Simulation summary

compound  space group  system  method  remark  result
an extra Ni atom in amorphous Si4O5N2  -  charge 0, mean over cells  HSE06 on r2SCAN geometries  not checked against measurements; a learned potential made the glass; a saddle is unconfirmed  effective migration barrier over 10 Å, measured from the lowest site 2.63 eV
ZnSe (F-43m) with P on 3.12% of the Se sites (6.9×10²⁰ cm⁻³)  -  periodic array of neutral dopants, at the undoped r2SCAN lattice, no spin-orbit coupling  TASK on r2SCAN geometries  not checked against measurements  no. of itinerant holes per dopant atom 1
low-k organosilicate glass (SiCOH) with a 1:1 CH3:Si ratio (Si22C22O33H66 supercell)  -  reaction Si-CH3 + H2S → Si-SH + CH4 of one molecule with one Si-CH3 bond, at one 1.85 Å bond picked as typical, with the attacked Si bonded to 3 O and 1 C, and the leaving C to 3 H and 1 Si at angles of 110°, 111° and 112° to the bond  r2SCAN+rVV10  the glass is a bond-switching model  change in zero-point energy on forming the prereaction complex from the gas-phase molecule and the empty glass 0.06 eV; zero-point energy (ZPE) contribution to the transition state energy, referenced to the isolated molecule and the empty glass 0.03 eV; change in zero-point energy on reaction, from the free gas and the empty glass to the reacted glass and the free by-product 0.07 eV
Al1 As4 In3  P-43m  Ag interstitial defect, an ordered alloy  DD-RSH-CAM  -  d_min(Ag–As), q = +1 2.66 Å
tantalum nitride  P-62m  interstitial C (C_i) diffusion, at rest C takes a site of N and pushes that atom out  DFT-r2SCAN  not checked against measurements; the lowest interstitial has a host atom off its site, which may take a high barrier to reach; in the undisturbed crystal it would dissolve less, bind to vacancies much more strongly and perhaps move faster; a lower path may have been missed; reaching this path from the most stable site may cost more  classical migration barrier in the [001] direction (no zero-point correction) 4.81 eV; ZPE-corrected diffusion barrier along [001] 4.81 eV
ML WS2  -  one impact of a neutral 15 eV Ar atom, incident along the normal, aimed at a point 0.1 Å from the highest atom, which is S, on a line that passes 0.10 Å from S at the top and 1.73 Å from W 1.6 Å below the top, slab at 0 K, depths below the host's highest atom, negative above it  r2SCAN molecular dynamics  one trajectory, not a mean  slab KE at t = 81.5 fs 5.13 eV; slab KE at t = 96.8 fs 2.50 eV; slab KE at t = 110.6 fs 2.75 eV; slab KE at t = 152.9 fs 4.36 eV; slab KE at t = 405.7 fs 5.43 eV
titanium disilicide  Cmcm  Br bound to the Ti vacancy  r2SCAN+rVV10 on rescaled r2SCAN geometries  not checked against measurements; the lowest interstitial has a host atom off its site, which may take a high barrier to reach  base-10 logarithm of the number of vacancies per host atom needed to bind half of the bromine atoms at 100 °C -42.7; base-10 logarithm of the number of vacancies per host atom needed to bind half of the bromine atoms at 400 °C -23.7; base-10 logarithm of the number of vacancies per host atom needed to bind half of the bromine atoms at 800 °C -15.0
aqueous-phase Si–C scission by HF2⁻ in the SiF3-CH2CH2SiH3 cluster model of SiC or SiCO  -  3 further explicit waters, etchant at 1 mol/L, associative path  r2SCAN-D4/SMD//B3LYP-D4  this method missed its lab check  Gibbs free energy of the product complex relative to the separated reactants at 25 °C -103.9 kJ mol⁻¹
rhombohedral BTO  -  Ir substitutional on Ti  DFT-r2SCAN  -  d_min(Ir–O), q = +2 1.93 Å; Ir off-site displacement, q = +2 0.13 Å; d_min(Ir–O), q = +1 1.91 Å; Ir off-site displacement, q = +1 0.14 Å; d_min(Ir–O), q = 0 2.00 Å; Ir off-site displacement, q = 0 0.12 Å
HfO2(001) (monoclinic), hydroxylated, 7.6 bridging OH·nm⁻²  -  ordered monolayer of the silanetriol C4H12O3Si (O-H* + R-Si(OH)3 → O-Si(OH)2R* + H2O, R = butyl), 3.79 molecules per nm², 1 per cell  r2SCAN+rVV10 on rev-vdW-DF2 geometries  not checked against measurements; the silanes aren't cross-linked  average reaction energy per adsorbate (uncoated surface and gas as reference, negative = favourable) -1.39 eV
Cd1 Mg3 Te4  P-43m  Pt substitutional on Cd, an ordered alloy  r2SCAN+rVV10 with HSE06 band edges  -  highest stable charge q 1 e; lowest stable charge state -2 e
diffusion of the pair of substitutional P and a vacancy on Ni sites along the Σ3 (112)[1-10] symmetric tilt grain boundary in CsCl-type NiAl  -  -  DFT-r2SCAN  not checked against measurements; a path might leave an antisite behind; may depend on the cell's width; a lower path may exist  Em along [1-10] 2.77 eV; excess migration barrier over bulk for the easiest direction 0.78 eV; migration barrier in the easiest direction minus the bulk's, plus the segregation energy -0.44 eV
germanium (100) surface (2×1) whose dimers each carry one hydrogen atom and one OH group, with all the groups on the same side of the row  -  N atom (in C6H18N3Sn; bonded to 2 C and Sn; one of 3 alike) of the adsorbed product of the step O-H* + Sn(NMe2)4 → O-Sn(NMe2)3* + HNMe2, coverage 0.78 per nm²  r2SCAN ΔSCF on r2SCAN+rVV10 geometries  not checked against measurements; the product may have lower forms  N 1s XPS peak shift in binding energy, referenced to the N site bonded to 2 C and Sn in the gas-phase TDMASn precursor -0.32 eV; initial-state component of the N 1s chemical shift with respect to N with one Sn and 2 C neighbours in tetrakis(dimethylamido)tin(IV) vapour 0.80 eV; ΔEFS, final-state part of the N 1s CLS referenced to N bound to 2 C and Sn in gaseous Sn(N(CH3)2)4 -1.12 eV
amorphous In-Ga oxide (In:Ga = 3:1)  -  O atom (bonded to 3 In and 1 Ga at 1.87 to 2.33 Å), defect-free, quenched sample 5  r2SCAN with semicore states  such values missed their lab check; a learned potential made the glass  nuclear quadrupole coupling constant C_Q of ¹⁷O -2.57 MHz
gas-phase proton-transfer reaction GeH3NH2 + NH3 → GeH2(NH2)2 + H2  -  -  PBE0-D3(BJ)//ωB97X-D3(BJ)  -  ΔH_rxn at 298 K -0.3 kJ mol⁻¹
hexagonal lanthana  P-3m1  Sb substitutional on La, net spin 0 μB at charge +2 and 1 μB at charge +1, in a metastable form at charge +2  DFT-HSE06  one charge is never the lowest (negative U)  (+2/+1) defect level above the top of the valence band 1.86 eV; (+2/+1) defect level below the bottom of the conduction band 3.38 eV